First-principles data

Compound & Symmetry & Case & Functional & Result \\
\hline
PtAu2In4 & #2 & - & DFT (r2SCAN) & colour CIELAB (L*) 87; colour CIELAB (a*) -1; colour CIELAB (b*) 2; colour CIELAB (C*) 2 \\
Ba2Ag4ZnGa3 & #115 & - & DFT (r2SCAN) & electrons per atom (filled shells, Ga 4s) 1.6; band centre from the Fermi level (filled shells, Ga 4s) -6.08 eV; electrons per atom (filled shells, Ga 4p) 2.7; band centre from the Fermi level (filled shells, Ga 4p) -2.12 eV \\
CdCN3H6I3 & Cc & - & r2SCAN+SOC & r2SCAN gap with the coupling 3.04 eV \\
AgAu3Zn & P-1 & - & DFT (r2SCAN) & states at Fermi level with spin-orbit coupling 0.26 per eV per atom \\
GeVTe3 & #148 & - & r2SCAN+rVV10 & electrons per atom (filled shells, Ge 4s) 1.4; band centre from the Fermi level (filled shells, Ge 4s) -9.25 eV; electrons per atom (filled shells, Ge 4p) 2.5; electrons per atom (filled shells, V 3d) 3.7; band centre from the Fermi level (filled shells, V 3d) -1.47 eV; electrons per atom (filled shells, Te 5s) 1.8 \\
Ca2RhSb2 & C2/m & 121Sb Mössbauer spectrum & r2SCAN+rVV10 & mean isomer shift against InSb 1.07 mm/s \\
HfMn2SiC & #63 & - & DFT (r2SCAN) & plasma frequency 2.42 eV; rms Fermi velocity 2.34 ×10⁵ m/s; resistivity times mean free path 21.9 ×10⁻¹⁶ Ω m²; lowest plasma frequency 1.95 eV; highest plasma frequency 2.78 eV; resistivity times mean free path along best axis 18.5 ×10⁻¹⁶ Ω m² \\
MoMnRhSi & #216 & - & DFT (r2SCAN) & states at the Fermi level per eV per atom of its element (Mo 4d) 0.61; states at the Fermi level per eV per atom of its element (Mn 3d) 0.15; states at the Fermi level per eV per atom of its element (Rh 4d) 0.32; states at the Fermi level per eV per atom of its element (Si 3p) 0.098 \\